Q: What does optB86b-vdW on r2SCAN geometries give for dissolved Re in W (Pm-3n) (remark: the same calculation in r2SCAN missed its lab check on differences between solutes)?
A: The equilibrium activation energy for diffusion by the vacancy mechanism, relative to its most stable site is 6.50 eV.

Q: What does r²SCAN give for Li impurity in hexagonal Re (#194) (remark: this method missed its lab check on differences between solutes)?
A: The equilibrium activation energy for diffusion by the vacancy mechanism, relative to its most stable site is 4.78 eV.

Q: What does RPBE on r2SCAN geometries give for Ni impurity in hexagonal Os (#194) (remark: the same calculation in r2SCAN missed its lab check on differences between solutes)?
A: The equilibrium activation energy for diffusion by the vacancy mechanism, relative to its most stable site is 5.52 eV.

Q: What does optB86b-vdW on r2SCAN geometries give for Cd impurity in cubic Ag (#225) (remark: the same calculation in r2SCAN missed its lab check on differences between solutes)?
A: The equilibrium activation energy for diffusion by the vacancy mechanism, relative to its most stable site is 1.56 eV.

Q: What does RPBE on r2SCAN geometries give for Na impurity in cubic Nb (#229) (remark: the same calculation in r2SCAN missed its lab check on differences between solutes)?
A: The equilibrium activation energy for diffusion by the vacancy mechanism, relative to its most stable site is 2.77 eV.